First-principles data

HSE06+D3 run on trigonal GaYN2 [P-3m1, No. 164] (remark: doubtful: two programs disagree under rev-vdW-DF2) finished: c-axis length = 8.813 Å
HSE run on rhombohedral ordered CoPSe0.75S0.25 [R3, No. 146], +2% biaxial strain in the (11-20) plane finished: c-axis length = 9.770 Å, ρ = 6.023 g/cc, mean distance to the closest neighbouring atom = 2.254 Å, minimum distance from Se to its nearest neighbors = 2.268 Å, distance from Se to its farthest first-shell neighbor = 2.396 Å, strain component in the direction normal to (11-20) = -0.798 %
r²SCAN run on rhombohedral GaAl3BP5 [R3m, No. 160], -1% biaxial strain in the (10-10) plane finished: c-axis length = 45.83 Å, ρ = 2.840 g/cc, mean distance to the closest neighbouring atom = 2.234 Å, minimum distance from B to its nearest neighbors = 1.961 Å, distance from B to its farthest first-shell neighbor = 1.961 Å, strain component in the direction normal to (10-10) = 0.683 %
GGA-PBEsol run on tetragonal ErAgTe2 [P-42_1m, No. 113], at 2 GPa (remark: doubtful) finished: c-axis length = 4.642 Å
r²SCAN run on In3Ga2As3Sb2 [I-4m2], -0.8% uniaxial strain along [100] finished: c-axis length = 30.78 Å, ρ = 5.534 g/cc, mean distance to the closest neighbouring atom = 2.610 Å, minimum distance from Ga to its nearest neighbors = 2.534 Å, distance from Ga to its farthest first-shell neighbor = 2.642 Å
r2SCAN+D3(BJ) run on rhombohedral NbS2 [R-3m, No. 166], -1% uniaxial strain along [11-20] finished: c-axis length = 18.16 Å, ρ = 4.412 g/cc, mean distance to the closest neighbouring atom = 2.469 Å, minimum distance from S to its nearest neighbors = 2.469 Å, distance from S to its farthest first-shell neighbor = 2.474 Å, average transverse strain = 0.212 % [measured: unstrained NbS2 (R3m): density = 4.54 g/cm³]
HSE run on tetragonal SrCrO2 [P4/mmm, No. 123], -1% biaxial strain in the (100) plane finished: c-axis length = 3.398 Å, ρ = 5.290 g/cc, mean distance to the closest neighbouring atom = 2.141 Å, minimum distance from Cr to its nearest neighbors = 1.977 Å, distance from Cr to its farthest first-shell neighbor = 2.005 Å, strain component in the direction normal to (100) = 0.437 %
HSE run on tetragonal Ba2GaNbO6 [P4/mmm, No. 123], -0.8% uniaxial strain along [100] finished: c-axis length = 8.199 Å, ρ = 6.743 g/cc, mean distance to the closest neighbouring atom = 2.129 Å, minimum distance from Ba to its nearest neighbors = 2.726 Å, distance from Ba to its farthest first-shell neighbor = 3.009 Å, average transverse strain = 0.245 %